DFT results

C15 ZrMo2 in Fd-3m, Hf substituting for Zr, 25% Hf
functional: DFT (r2SCAN)
a-axis lattice constant: 7.586 Å
average nearest-neighbor distance at the 16-coordinate dopant site: 3.176 Å
relative change in volume per atom: -0.460 %

C15 Co2Ti, Zr atom occupying a Ti lattice site (Zr_Ti), doped with 12.5% zirconium
functional: TPSS
N(E) within ~0.4 eV of EF: 1.383 states/eV per atom